| Formula | Symmetry | System | Theory | Remark | Result |
|---|---|---|---|---|---|
| Pb2SiC | Cm, #8 | - | PBEsol | - | formation energy from the elements 0.6 eV per atom |
| Fe3Co4PtNi4 | Pmm2, #25 | - | SevenNet-0 (machine-learned potential) | without LO-TO splitting | ω_max(Γ) 249 cm-1 |
| perovskite TlMnF3 | - | uniaxial strain ∥ [001]: +2.25% | r2SCANh | - | net spin moment 0.0 Bohr magnetons per atom |
| zincblende AlP | - | - | PBE | - | G_H 47.24 GPa; Hill-averaged Young's modulus 119.0 GPa; single-crystal elastic constant C11 125.3 GPa; single-crystal elastic constant C12 60.88 GPa; single-crystal elastic constant C44 61.06 GPa |
| Ba5As3H | P63/mcm | on the lattice of Sr5As3H | PBEsol | - | m_e* 0.20 m0 |
| CrOCl | - | atomically thin sheet | HSE06 | - | calculated band gap 3.4 eV |
| ordered Cd0.5Zn0.5MnTe2 | R3m, #160 | uniaxial strain ∥ [11-20]: +0.8% | PW91 | - | net spin moment 1.2 Bohr magnetons per atom |
| Y3TiO6 | P-62m, #189 | - | MACE-MPA-0 (machine-learned potential) | - | formation energy from the elements -3.4 eV per atom |